Compound & Space group & Case & Theory & Change in distance of the outermost Li atoms from the slab midplane on relaxation [Å] & Change in distance of the outermost As atoms from the slab midplane on relaxation [Å] & Change in distance of the outermost Be atoms from the slab midplane on relaxation [Å] \\
\hline
LiBeAs (1 0 0) & P4/nmm & terminated by half a layer of LiBeAs, with LiBeAs beneath & DFT (r2SCAN) & -0.25 & 0.03 & -0.28 \\